DFT results

When an O atom (bonded to 3 Ga at 1.88 to 1.92 Å) in amorphous Ga2O3 (defect-free, quenched sample 7) is calculated with HSE06 on r2SCAN geometries (remark: such values missed their lab check; a learned potential made the glass), the electric quadrupole coupling constant C_Q of the O-17 nucleus is 6.54 MHz.

When an O atom (bonded to 2 In and 2 Zn; 2.84 Å from the defect) at an O vacancy holding one H (charge +1; as H on metal; the missing O was bonded to 3 In and 1 Zn; nearest metals In at 2.1 Å, Zn at 2.4 Å, In at 2.6 Å, In at 2.7 Å and In at 3.0 Å) in non-crystalline In-Zn oxide of metal composition In:Zn = 2:1 is calculated with r²SCAN (remark: such values missed their lab check; a learned potential made the glass; includes a lasting rearrangement of the glass), the electric quadrupole coupling constant C_Q of the O-17 nucleus is -1.92 MHz and the η (EFG) is 0.73.

We ran HSE06 on r2SCAN geometries on an O atom (bonded to 3 Ga; 3.56 Å from the defect) at an O vacancy with one H 3.7 Å away (charge -1; as H on metal; the missing O was bonded to 1 In, 1 Ga and 2 Zn; the metals nearest to the vacant site are Ga at 1.2 Å, Ga at 1.7 Å, Ga at 2.8 Å, Zn at 3.0 Å and In at 3.3 Å) in a-InGaZnO$_{4}$ (cooling rate 3 K/ps) (remark: such values missed their lab check; a learned potential made the glass; it may ionize in a larger cell; metals trap two of the electrons, and in HSE06 such forms are almost never as stable as charge +1) and found that its electric quadrupole coupling constant C_Q of the O-17 nucleus is 3.86 MHz.

We ran r²SCAN on an O atom (bonded to 2 In, 1 Ga and 1 Zn at 1.85 to 2.64 Å) in a-InGaZnO (In:Ga:Zn = 3:1:1) (defect-free, quenched sample 7) (remark: such values missed their lab check; a learned potential made the glass) and found that its electric quadrupole coupling constant C_Q of the O-17 nucleus is 3.75 MHz and its η (EFG) is 0.77.

We ran HSE06 on r2SCAN geometries on an O atom (bonded to 3 Ga; 3.10 Å from the defect) (the higher in coupling of 2 such) at interstitial H (charge -1; as H on metal; nearest metals Ga at 1.7 Å, Ga at 1.8 Å, Ga at 2.6 Å, Zn at 2.7 Å and In at 3.1 Å) in amorphous In-Ga-Zn oxide (In:Ga:Zn = 1:4:1) (remark: such values missed their lab check; a learned potential made the glass; usually not the lowest form at this charge) and found that its electric quadrupole coupling constant C_Q of the O-17 nucleus is 6.36 MHz.

When an O atom (bonded to 3 In and 1 Zn at 1.89 to 2.36 Å) in amorphous In-Zn oxide (In:Zn = 1:2) (defect-free, quenched sample 5) is calculated with r²SCAN (remark: such values missed their lab check; a learned potential made the glass), the electric quadrupole coupling constant C_Q of the O-17 nucleus is 1.29 MHz and the η (EFG) is 0.63.

We ran r²SCAN on an O atom (bonded to 2 In and 1 Ga at 1.87 to 2.13 Å) in non-crystalline In-Ga oxide of metal composition In:Ga = 1:1 (defect-free, quenched sample 7) (remark: such values missed their lab check; a learned potential made the glass) and found that its electric quadrupole coupling constant C_Q of the O-17 nucleus is 4.35 MHz and its η (EFG) is 0.30.

We ran HSE06 on r2SCAN geometries on an O atom (bonded to 3 Ga; 2.94 Å from the defect) at an O vacancy (charge +2; the missing O was bonded to 3 Ga; nearest metals Ga at 2.2 Å, Ga at 2.6 Å, Ga at 2.6 Å, Ga at 3.1 Å and Ga at 3.2 Å) in non-crystalline In-Ga oxide of metal composition In:Ga = 1:2 (remark: such values missed their lab check; a learned potential made the glass; includes a lasting rearrangement of the glass) and found that its electric quadrupole coupling constant C_Q of the O-17 nucleus is 5.51 MHz.

When an O atom (bonded to 2 In, 1 Ga and 1 Zn; 3.65 Å from the defect) at an O vacancy (charge +2; the missing O was bonded to 2 In, 1 Ga and 1 Zn; nearest metals Ga at 2.0 Å, In at 2.1 Å, Zn at 2.2 Å, In at 2.2 Å and In at 3.4 Å) in a-InGaZnO (In:Ga:Zn = 3:2:1) is calculated with HSE06 on r2SCAN geometries (remark: such values missed their lab check; a learned potential made the glass), the electric quadrupole coupling constant C_Q of the O-17 nucleus is -3.08 MHz.

When an O atom (bonded to 3 Ga; 3.56 Å from the defect) at an O vacancy holding one H (charge +1; as H on metal; the missing O was bonded to 3 Ga; nearest metals Ga at 1.8 Å, Ga at 2.1 Å, Ga at 2.9 Å, Ga at 3.1 Å and Ga at 3.7 Å) in non-crystalline Ga-Zn oxide of metal composition Ga:Zn = 5:1 is calculated with HSE06 on r2SCAN geometries (remark: such values missed their lab check; a learned potential made the glass; includes a lasting rearrangement of the glass), the electric quadrupole coupling constant C_Q of the O-17 nucleus is 6.15 MHz.

When an O atom (bonded to 1 Ga and 3 Zn; 3.46 Å from the defect) at an O vacancy holding one H (charge +1; as H on metal; the missing O was bonded to 2 Ga and 2 Zn; nearest metals Zn at 1.8 Å, Ga at 1.9 Å, Ga at 2.4 Å, Zn at 2.4 Å and Ga at 3.5 Å) in a-InGaZnO (In:Ga:Zn = 1:3:6) is calculated with r²SCAN (remark: such values missed their lab check; a learned potential made the glass), the electric quadrupole coupling constant C_Q of the O-17 nucleus is 3.04 MHz and the η (EFG) is 0.55.

We ran LAK on r2SCAN geometries on an O atom (bonded to 2 In and 2 Zn; 3.25 Å from the defect) at an O vacancy (charge +2; the missing O was bonded to 2 In and 2 Zn; nearest metals Zn at 2.2 Å, In at 2.2 Å, Zn at 2.6 Å, In at 2.6 Å and Ga at 3.3 Å) in amorphous In-Ga-Zn oxide (In:Ga:Zn = 5:1:6) (remark: such values missed their lab check; a learned potential made the glass) and found that its electric quadrupole coupling constant C_Q of the O-17 nucleus is 1.86 MHz.

We ran HSE06 on r2SCAN geometries on an O atom (bonded to 2 In and 1 Ga; 3.57 Å from the defect) at interstitial H (charge +1; as a hydroxyl; nearest metals In at 2.5 Å, In at 2.6 Å, In at 2.6 Å, In at 2.7 Å and In at 3.2 Å) in a-InGaZnO (In:Ga:Zn = 10:1:1) (remark: such values missed their lab check; a learned potential made the glass) and found that its electric quadrupole coupling constant C_Q of the O-17 nucleus is 4.01 MHz.

When an O atom (bonded to 1 Ga and 2 Zn; 3.04 Å from the defect) at an O vacancy with one H 3.9 Å away (charge -1; as H on metal; the missing O was bonded to 2 Ga and 1 Zn; the metals nearest to the vacant site are Zn at 1.2 Å, Ga at 1.8 Å, Ga at 2.2 Å, Zn at 3.1 Å and Zn at 3.6 Å) in amorphous In-Ga-Zn oxide (In:Ga:Zn = 1:3:2) is calculated with HSE06 on r2SCAN geometries (remark: such values missed their lab check; a learned potential made the glass; metals trap two of the electrons, and in HSE06 such forms are almost never as stable as charge +1; includes a lasting rearrangement of the glass), the electric quadrupole coupling constant C_Q of the O-17 nucleus is 4.34 MHz.

We ran HSE06 on r2SCAN geometries on an O atom (bonded to 2 Ga and 1 Zn; 3.63 Å from the defect) at an O vacancy (charge 0; the missing O was bonded to 2 Ga and 1 Zn; nearest metals Ga at 1.5 Å, Ga at 1.7 Å, Zn at 2.6 Å, Zn at 3.2 Å and Ga at 3.6 Å) in non-crystalline Ga-Zn oxide of metal composition Ga:Zn = 2:1 (remark: such values missed their lab check; a learned potential made the glass) and found that its electric quadrupole coupling constant C_Q of the O-17 nucleus is 5.97 MHz.

We ran HSE06 on r2SCAN geometries on an O atom (bonded to 2 Ga and 1 Zn; 3.40 Å from the defect) at interstitial H (charge -1; as a hydroxyl; nearest metals Ga at 2.5 Å, In at 2.6 Å, In at 2.7 Å, In at 3.0 Å and In at 3.2 Å) in a-InGaZnO (In:Ga:Zn = 2:3:1) (remark: such values missed their lab check; a learned potential made the glass; it may ionize in a larger cell; metals trap two of the electrons, and in HSE06 such forms are almost never as stable as charge +1) and found that its electric quadrupole coupling constant C_Q of the O-17 nucleus is -4.85 MHz.

We ran HSE06 on r2SCAN geometries on an O atom (bonded to 2 In, 1 Ga and 1 Zn at 2.00 to 2.19 Å) in a-InGaZnO (In:Ga:Zn = 1:2:1) (defect-free, quenched sample 8) (remark: such values missed their lab check; a learned potential made the glass) and found that its electric quadrupole coupling constant C_Q of the O-17 nucleus is 1.89 MHz.

When an O atom (bonded to 4 In; 3.72 Å from the defect) at interstitial H (charge +1; as a hydroxyl; nearest metals In at 2.4 Å, In at 2.6 Å, Ga at 2.8 Å, In at 2.8 Å and In at 3.0 Å) in non-crystalline In-Ga oxide of metal composition In:Ga = 3:1 is calculated with LAK on r2SCAN geometries (remark: such values missed their lab check; a learned potential made the glass; includes a lasting rearrangement of the glass; the sign means little, as η is near 1), the electric quadrupole coupling constant C_Q of the O-17 nucleus is -1.71 MHz.

When an O atom (bonded to 1 In and 3 Zn at 1.93 to 2.15 Å) in amorphous In-Zn oxide (In:Zn = 1:1) (defect-free, quenched sample 7) is calculated with r²SCAN (remark: such values missed their lab check; a learned potential made the glass), the electric quadrupole coupling constant C_Q of the O-17 nucleus is -1.96 MHz and the η (EFG) is 0.57.

We ran HSE06 on r2SCAN geometries on an O atom (bonded to 3 Ga; 2.41 Å from the defect) at an O vacancy holding one H (charge -1; as H on metal; the missing O was bonded to 3 Ga; nearest metals Ga at 1.6 Å, Ga at 1.8 Å, Ga at 2.5 Å, Ga at 3.4 Å and Ga at 3.6 Å) in non-crystalline In-Ga oxide of metal composition In:Ga = 1:5 (remark: such values missed their lab check; a learned potential made the glass; metals trap two of the electrons, and in HSE06 such forms are almost never as stable as charge +1) and found that its electric quadrupole coupling constant C_Q of the O-17 nucleus is 5.78 MHz.

We ran r²SCAN on an O atom (bonded to 2 In and 1 Ga; to 1 In and 2 Ga without the defect; 3.10 Å from the defect) at interstitial H (charge -1; as H on metal; nearest metals In at 1.8 Å, In at 2.1 Å, Zn at 3.0 Å, In at 3.1 Å and In at 3.4 Å) in a-InGaZnO (In:Ga:Zn = 4:1:1) (remark: such values missed their lab check; a learned potential made the glass; usually not the lowest form at this charge) and found that its electric quadrupole coupling constant C_Q of the O-17 nucleus is 3.74 MHz and its η (EFG) is 0.52.

When an O atom (bonded to 1 Ga and 3 Zn at 1.90 to 2.10 Å) in non-crystalline Ga-Zn oxide of metal composition Ga:Zn = 1:2 (defect-free, quenched sample 6) is calculated with r²SCAN (remark: such values missed their lab check; a learned potential made the glass), the electric quadrupole coupling constant C_Q of the O-17 nucleus is -2.89 MHz and the η (EFG) is 0.79.

We ran r²SCAN on an O atom (bonded to 1 In, 1 Ga and 2 Zn; 3.38 Å from the defect) at interstitial H (charge +1; as a hydroxyl; nearest metals In at 2.4 Å, Zn at 2.4 Å, Zn at 2.5 Å, Zn at 2.6 Å and Zn at 2.7 Å) in a-InGaZnO (In:Ga:Zn = 2:1:3) (remark: such values missed their lab check; a learned potential made the glass) and found that its electric quadrupole coupling constant C_Q of the O-17 nucleus is -2.23 MHz and its η (EFG) is 0.55.

When an O atom (bonded to 4 In; 2.96 Å from the defect) at interstitial H (charge -1; as H on metal; nearest metals In at 1.9 Å, In at 2.0 Å, In at 2.8 Å, In at 3.0 Å and In at 3.3 Å) in amorphous In$_{2}$O$_{3}$ is calculated with r²SCAN (remark: such values missed their lab check; a learned potential made the glass; usually not the lowest form at this charge), the electric quadrupole coupling constant C_Q of the O-17 nucleus is 2.86 MHz and the η (EFG) is 0.33.

We ran r²SCAN on an O atom (bonded to 2 In and 1 Ga at 1.87 to 2.23 Å) in amorphous In-Ga oxide (In:Ga = 2:1) (defect-free, quenched sample 7) (remark: such values missed their lab check; a learned potential made the glass) and found that its electric quadrupole coupling constant C_Q of the O-17 nucleus is 4.70 MHz and its η (EFG) is 0.35.

When an O atom (bonded to 1 Ga and 2 Zn; 3.26 Å from the defect) at an O vacancy with one H 2.5 Å away (charge -1; as H on metal; the missing O was bonded to 1 Ga and 3 Zn; the metals nearest to the vacant site are Ga at 1.6 Å, Zn at 1.6 Å, Zn at 1.7 Å, Zn at 2.5 Å and Ga at 3.2 Å) in non-crystalline Ga-Zn oxide of metal composition Ga:Zn = 1:5 is calculated with HSE06 on r2SCAN geometries (remark: such values missed their lab check; a learned potential made the glass; metals trap two of the electrons, and in HSE06 such forms are almost never as stable as charge +1), the electric quadrupole coupling constant C_Q of the O-17 nucleus is 4.79 MHz.

We ran r²SCAN on an O atom (bonded to 1 In and 3 Zn at 1.91 to 2.32 Å) in non-crystalline In-Zn oxide of metal composition In:Zn = 1:3 (defect-free, quenched sample 7) (remark: such values missed their lab check; a learned potential made the glass) and found that its electric quadrupole coupling constant C_Q of the O-17 nucleus is -3.59 MHz and its η (EFG) is 0.09.

When an O atom (bonded to 1 In and 3 Zn; 2.28 Å from the defect) at interstitial H (charge +1; as a hydroxyl; nearest metals Zn at 2.4 Å, Zn at 2.4 Å, Zn at 2.5 Å, Zn at 2.8 Å and Zn at 2.8 Å) in non-crystalline In-Zn oxide of metal composition In:Zn = 1:5 is calculated with LAK on r2SCAN geometries (remark: such values missed their lab check; a learned potential made the glass), the electric quadrupole coupling constant C_Q of the O-17 nucleus is -2.64 MHz.

We ran r²SCAN on an O atom (bonded to 3 In; 3.09 Å from the defect) at interstitial H (charge -1; as H on metal; nearest metals In at 1.9 Å, In at 1.9 Å, In at 2.3 Å, In at 3.0 Å and Zn at 3.6 Å) in amorphous In-Zn oxide (In:Zn = 5:1) (remark: such values missed their lab check; a learned potential made the glass; usually not the lowest form at this charge) and found that its electric quadrupole coupling constant C_Q of the O-17 nucleus is 5.82 MHz and its η (EFG) is 0.34.

When an O atom (bonded to 2 In, 1 Ga and 1 Zn; 3.45 Å from the defect) at interstitial H (charge +1; as a hydroxyl; nearest metals In at 2.5 Å, Ga at 2.5 Å, In at 2.6 Å, In at 2.7 Å and Zn at 2.8 Å) in a-InGaZnO (In:Ga:Zn = 3:1:2) is calculated with r²SCAN (remark: such values missed their lab check; a learned potential made the glass), the electric quadrupole coupling constant C_Q of the O-17 nucleus is -2.75 MHz and the η (EFG) is 0.44.